DFT results

r²SCAN+rVV10 with HSE06 band edges predicts that CaTe(100) deposited on Te₂SO₇(010) has a valence band offset (CaTe relative to Te₂SO₇) of 4.55 eV and a conduction band offset (CaTe relative to Te₂SO₇) of 1.75 eV.
r²SCAN with HSE06 band edges gives TiGe₂/CdSe(101̄0) (remark: this method failed a lab check: a barrier's change between two contacts on one III–V crystal; this method failed a lab check: a barrier's change between two nitrides or other such compounds on Si or Ge) an n-type SBH of -0.165 eV and a p-type SBH of 1.58 eV.